## BaAg2Sb2 [P4/nmm]
HSE06 results
calculated bandgap energy: 0.00 eV

## BiBO3 [P21/c], (0 0 1) surface, thickness t = 7.9 Å
sX-LDA results
calculated bandgap energy: 4.45 eV

## Zr2TaGe6 [C222], (0 0 1) surface, thickness t = 13.9 Å
PBEsol results
calculated bandgap energy: 0.00 eV

## Ti2CoNiSi2 [Pmc21], (010) surface, 20.7 Å film
HISS results
calculated bandgap energy: 0.00 eV

## SrAuP [P-6m2], (11-20) surface, thickness t = 8.6 Å
r2SCAN results
calculated bandgap energy: 0.49 eV

## ScIn3GaN5 [Imm2], (1 0 0) surface, thickness t = 6.9 Å
HISS results
remark: doubtful: the cells may differ in a second way, such as a distortion that only some of them made, so their differences needn't come from the stated change
calculated bandgap energy: 1.81 eV

## B2CS [I-42d]
DD-r2SCANH results
calculated bandgap energy: 2.37 eV

## TiZr4In [P2/m]
HISS results
calculated bandgap energy: 0.00 eV

## KSbF6 [Fm-3m], (001) surface, 4.5 Å film
HSE06@PBE results
calculated bandgap energy: 7.95 eV

## LiRuO3 [R-3c], (11-20) surface, thickness t = 7.6 Å
PBEsol results
calculated bandgap energy: 0.00 eV

## Ag2SiTe3 [Imm2], (0 1 0) surface, thickness t = 6.5 Å
HSEsol+SOC results
calculated bandgap energy: 0.25 eV

## Al2S3 [I41md]
vdW-DF2 results
calculated bandgap energy: 3.21 eV
measured: Al2S3 (α, P61): band gap 4.1 eV (300 K)

## Ga3Al2As5 [I-4m2]
HSE03 results
calculated bandgap energy: 1.67 eV
measured: Al0.40Ga0.60As (alloy, F-43m): band gap 1.92 eV (film, 296 K, band-edge photoluminescence peak energy, composition by AES)

## Cu2InAlSe4 [I-42m], (1 0 0) surface, thickness t = 14.2 Å
HSE06 results
calculated bandgap energy: 1.17 eV

## NbW3Mo2 [Imma], (010) surface, 9.5 Å film
HSE06 results
calculated bandgap energy: 0.00 eV

## AuAg2In [I-4m2]
MS1 results
calculated bandgap energy: 0.00 eV

## orthorhombic CaVO3 [Pnma], (100) surface, 5.3 Å film
HSE06 results
calculated bandgap energy: 0.00 eV

## BaSrScBiO6 [R3]
HSE06 results
calculated bandgap energy: 3.54 eV

## TaNbO5 [P21/m], (0 1 0) surface, thickness t = 3.8 Å
HSE06@PBE results
calculated bandgap energy: 4.70 eV

## AgInTeSe [I212121]
MN15 results
calculated bandgap energy: 2.02 eV

## NaH3O2 [Pbca]
HISS results
calculated bandgap energy: 7.26 eV

## CaLaCuGa, slab cut parallel to the (110) plane, roughly 10 angstroms thick
PBEsol results
calculated bandgap energy: 0.00 eV

## Mg3S2Se [Immm], (1 0 0) surface, thickness t = 9.3 Å
r2SCAN+SOC results
calculated bandgap energy: 1.81 eV

## CoAg [P-3m1], (10-10) surface, thickness t = 7.0 Å
PBEsol+DMFT results
calculated bandgap energy: 0.00 eV